Computed values

Compound & System & Functional & Remark & Quadrupole coupling C_Q of ¹⁷O [MHz] \\
\hline
amorphous InGaZnO4 of low density (5.53 g/cm³) & O atom (bonded to 1 In and 2 Ga; 3.75 Å from the defect) at interstitial H (charge -1; as H on metal; nearest metals In at 1.9 Å, In at 2.0 Å, In at 3.6 Å, In at 3.7 Å and In at 3.7 Å) & LAK on r2SCAN geometries & such values missed their lab check; a learned potential made the glass; usually not the lowest form at this charge & 4.96 \\